DFT (r2SCAN) run on GaO5RuSr (#15) finished: mass density = 5.44 g/cm^3, ΔE vs. competing phases = 11 meV per atom, cohesive energy = 5.15 eV/atom
r²SCAN+U run on FeIn2Ga2O6N (P63mc) finished: mass density = 6.39 g/cm^3, ΔE vs. competing phases = 52 meV per atom